Calculated properties

| Formula | Symmetry | System | Functional | Remark | Result |
|---|---|---|---|---|---|
| Ag3SBr | R3 | on the lattice of Ag3SI | vdW-DF-cx | - | lowest optical phonon at the zone centre (negative if imaginary) 46.47 cm⁻¹ |
| MoSeTe | - | freestanding sheet | PET-MAD-S 1.6 (machine-learned potential) | - | lowest optical phonon at the zone centre (negative if imaginary) 128.3 cm⁻¹ |
| Ag$_{2}$Mg | Cmcm, orthorhombic | - | WC | doubtful: it relaxed to a cell whose proportions differ from the given one's by over 8% | lowest optical phonon at the zone centre (negative if imaginary) 25.77 cm⁻¹ |
| CuPt-ordered In$_{0.5}$Ga$_{0.5}$Sb | - | - | r2SCAN | - | lowest optical phonon at the zone centre (negative if imaginary) 40.33 cm⁻¹ |
| lithium metaarsenite | P3m1, trigonal | - | PBE+D3(BJ) | - | lowest optical phonon at the zone centre (negative if imaginary) 159.7 cm⁻¹ |
| Tl$_{2}$Te$_{5}$ | I4/m, tetragonal | - | PBE | - | lowest optical phonon at the zone centre (negative if imaginary) 20.52 cm⁻¹ |
| ordered Ta$_{0.5}$Nb$_{0.5}$N | P-6m2, hexagonal | - | PBEsol | - | lowest optical phonon at the zone centre (negative if imaginary) 149.6 cm⁻¹ |
| PdFe$_{7}$ | Cmmm, orthorhombic | - | PET-OMat-S (machine-learned potential) | - | lowest optical phonon at the zone centre (negative if imaginary) -28.10 cm⁻¹ |
| NaSi$_{5}$ | P-42$_{1}$m, tetragonal | - | PET-OMat-S (machine-learned potential) | - | lowest optical phonon at the zone centre (negative if imaginary) 75.38 cm⁻¹ |
| Hf2TiGeO8 | P2/m | on the lattice of Hf2SnGeO8 | PBEsol | - | lowest optical phonon at the zone centre (negative if imaginary) -220.7 cm⁻¹; mean electronic relative permittivity 5.541; long-wavelength refractive index (mean over directions) 2.354 |
| ordered Sn$_{0.75}$Si$_{0.25}$O$_{2}$ | P3m1, trigonal | - | SevenNet-l3i5 (machine-learned potential) | - | lowest optical phonon at the zone centre (negative if imaginary) -180.0 cm⁻¹ |
| trigonal Te | P3121 | +3% uniaxial strain along [1-100] | SevenNet-l3i5+D3(BJ) (machine-learned potential) | - | lowest optical phonon at the zone centre (negative if imaginary) 52.29 cm⁻¹ |
| ordered Sn$_{0.25}$Si$_{0.75}$ | P-4m2, tetragonal | - | LDA | - | lowest optical phonon at the zone centre (negative if imaginary) 101.9 cm⁻¹ |
| In$_{2}$Ba | P4/nmm, tetragonal | - | PBE+D3 | - | lowest optical phonon at the zone centre (negative if imaginary) 50.24 cm⁻¹ |
| AgRe$_{4}$ | I4/mmm, tetragonal | - | SevenNet-l3i5 (machine-learned potential) | - | lowest optical phonon at the zone centre (negative if imaginary) 53.54 cm⁻¹ |
| Hf$_{2}$SrPbO$_{6}$ | Pmm2, orthorhombic | - | PBE | - | lowest optical phonon at the zone centre (negative if imaginary) 40.97 cm⁻¹ |
| Sc$_{2}$HgS$_{4}$ | P-42m, tetragonal | - | PBE | - | lowest optical phonon at the zone centre (negative if imaginary) 41.49 cm⁻¹; mean electronic relative permittivity 5.998; long-wavelength refractive index (mean over directions) 2.449 |
| chromium(II) bromide | C2/m, monoclinic | - | r2SCAN+rVV10 | not the ground state | lowest optical phonon at the zone centre (negative if imaginary) 71.14 cm⁻¹ |
| nickel monophosphide | P6$_{3}$/mmc, hexagonal | constrained to the NiAs lattice | AM05 | - | lowest optical phonon at the zone centre (negative if imaginary) -25.75 cm⁻¹ |
| Mg$_{2}$ZnN$_{2}$ | P-3m1, trigonal | - | PBE | - | lowest optical phonon at the zone centre (negative if imaginary) 76.99 cm⁻¹ |
| GePbCSn | Pmm2, orthorhombic | - | PET-OMat-S (machine-learned potential) | - | lowest optical phonon at the zone centre (negative if imaginary) 56.29 cm⁻¹ |
| CuThKS$_{3}$ | Cmcm, orthorhombic | - | PBEsol | - | lowest optical phonon at the zone centre (negative if imaginary) 45.35 cm⁻¹ |
| SrPd2As2 | I4/mmm | - | r2SCAN | - | lowest optical phonon at the zone centre (negative if imaginary) 31.24 cm⁻¹ |
| ordered W$_{0.5}$Mo$_{0.5}$SSe | P-6m2, hexagonal | ε_[1-100] = -2%, uniaxial | PBE+D3(BJ) | - | lowest optical phonon at the zone centre (negative if imaginary) 29.53 cm⁻¹ |
| KBiHfTiO6 | F-43m | - | r2SCAN | - | lowest optical phonon at the zone centre (negative if imaginary) -262.9 cm⁻¹ |
| AuLaSi | I4$_{1}$md, tetragonal | - | SevenNet-0 (machine-learned potential) | - | lowest optical phonon at the zone centre (negative if imaginary) 48.82 cm⁻¹ |
| ordered InP$_{0.5}$As$_{0.5}$ | R3m, rhombohedral | - | PBE | - | lowest optical phonon at the zone centre (negative if imaginary) 47.86 cm⁻¹ |
| Y2Al5GaN8 | P4/mmm | - | PBEsol | - | lowest optical phonon at the zone centre (negative if imaginary) -225.0 cm⁻¹ |
| ordered Al$_{0.25}$Sc$_{0.5}$In$_{0.25}$N | I4/mmm, tetragonal | - | PBE | - | lowest optical phonon at the zone centre (negative if imaginary) -144.5 cm⁻¹ |
| Heusler InCu$_{2}$La | - | ε_[111] = -4.5%, uniaxial | LDA | - | lowest optical phonon at the zone centre (negative if imaginary) 79.82 cm⁻¹ |
| Pt$_{2}$Rh | P-3m1, trigonal | (0001)-plane biaxial strain: +2.25%, cell clamped out of plane | CHGNet 0.3.0 (machine-learned potential) | - | lowest optical phonon at the zone centre (negative if imaginary) 29.39 cm⁻¹ |
| tetragonal germanium dioxide | - | ε_[100] = -0.8%, uniaxial | PBE | - | lowest optical phonon at the zone centre (negative if imaginary) 151.2 cm⁻¹ |